## AlGaIrCa (space group Cmc21)
r²SCAN results
unscreened plasma energy of free electrons: 4.72 eV
least unscreened plasma energy over polarisations: 2.46 eV
lowest plasmon: 14.39 eV
plasmonic quality −ε1/ε2 at 633 nm: 0.83
sunlight absorbed by an opaque piece: 41 %
daylight through a 10 nm film: 43 %

## Ir7Sc3P4 (space group C2/m)
r²SCAN results
elastic constant (C11): 383 GPa
elastic constant (C12): 154 GPa
elastic constant (C13): 161 GPa
elastic constant (C22): 351 GPa
elastic constant (C23): 175 GPa
elastic constant (C33): 325 GPa